Calculated properties

* KLiBeO2 (Pbcm): r2SCAN+rVV10 formation energy -2.19 eV per atom